Simulation summary

According to GGA-PBEsol, wurtzite AlN co-doped with Zn (8.33% of cation sites) and Ta (4.17% of cation sites) (cell and ions relaxed to zero stress, single Al42Zn4Ta2N48 SQS cell) has an open-circuit longitudinal sound velocity along the c axis of 9.42 km s⁻¹. At the LAK on r2SCAN geometries level, 4H-SiC (P63mc) with B on 0.781% of the C sites (3.8×10²⁰ cm⁻³) (periodic array of neutral dopants, site beside 4 Si (quasi-cubic), at the undoped r2SCAN lattice, site symmetry 3m, no spin-orbit coupling) (remark: not checked against measurements; another form is close in energy, and other methods may prefer it; its carriers are neither clearly free nor bound) shows a total spin moment per impurity of 0.60 Bohr magnetons, an atom-resolved magnetic moment M(B) of 0.09 Bohr magnetons and a magnetic moment on the ligands of B of 0.05 Bohr magnetons. At the transition-state theory on rev-vdW-DF2//r2SCAN+rVV10 level, the reaction Si-H* + aniline → Si-NHPh* + H2 on Si0.5Ge0.5(100)-(2×1):H (1 H per dimer atom) (supercell area 1.22 nm², p_gas = 10 Pa) (remark: not checked against measurements; one random arrangement of the alloy) shows a log10 of the rate coefficient for desorption of the gaseous product in s⁻¹ at 250 °C of 12.9. According to DFT-LDA, oxygen-deficient antipolar Pbca Hf0.5Zr0.5O2 with cation fractions of 6.25% Al and 3.12% Si compensated by vacancies at 1.56% of the oxygen positions (cell and ions relaxed to zero stress, single Zr15Hf14Al2SiO63 SQS cell) (remark: not checked against measurements) has a minimum pseudocubic lattice parameter of 4.963 Å, a pseudocubic lattice parameter bpc, with apc ≤ bpc ≤ cpc of 5.002 Å and a largest pseudocubic lattice parameter of 5.137 Å. At the r2SCAN+rVV10 with HSE06 band edges level, a W_{Cd} center in wurtzite cadmium(II) selenide in P6_3mc (best-case growth conditions for incorporation, μ_W = 0 eV and μ_Cd = -0.53 eV with the elemental standard states as zero) (remark: not checked against measurements) shows a defect formation energy ΔHD,q (q = +2, EF = EV) of 0.91 eV, a defect formation energy ΔHD,q (q = +1, EF = EV) of 2.24 eV and an energy of defect formation with the Fermi level at the gap centre of 2.49 eV. At the r²SCAN level, an In atom (bonded to 5 O; to 6 O without the defect; 2.58 Å from the defect) at an O vacancy holding two H (charge +2; as one H on metal and a hydroxyl; the missing O was bonded to 4 In; nearest metals In at 2.1 Å, In at 2.5 Å, In at 2.8 Å, In at 2.9 Å and In at 3.5 Å) in amorphous In2O3 (remark: not checked against measurements; a learned potential made the glass; without the cell's charged background, about 0.2 eV higher per unit of positive charge; with the core hole its sign may differ) shows an initial-state ΔBE(In 1s) vs. the In mean in the defect-free film of 0.23 eV and an initial-state ΔBE(In 1s) vs. the same atom without the defect of 0.34 eV. According to LDA on r2SCAN+rVV10 geometries, a free-standing (100) film of 6 cation layers cut from antipolar orthorhombic (Pbca) Hf0.5Zr0.5O2 (indexed on a 10.0 × 5.2 × 5.1 Å cell, Hf and Zr in alternate planes, at -1.5% biaxial strain, bare) (remark: not checked against measurements) has a surface energy γ (mean of both faces, relative to the equally strained crystal) of 2.24 J/m², an excess energy over the strain-free bulk monoclinic polymorph (P21/c) of 623.3 meV per cation, an energy of the equally strained parent crystal relative to the unstrained bulk monoclinic (P21/c) phase of 24.4 meV per cation and a magnitude of the vacuum-level step across the film of 0.32 eV. At the LAK on r2SCAN geometries level, an O atom (bonded to 3 In and 1 Ga; 3.97 Å from the defect) at an O vacancy (charge +2; the missing O was bonded to 2 In and 1 Zn; nearest metals Zn at 2.1 Å, In at 2.2 Å, In at 2.3 Å, In at 3.3 Å and Zn at 3.5 Å) in In-Ga-Zn oxide (amorphous, 2:1:3 metal atomic ratio) (remark: such values missed their lab check; a learned potential made the glass) shows a ¹⁷O quadrupolar coupling constant C_Q of 2.45 MHz.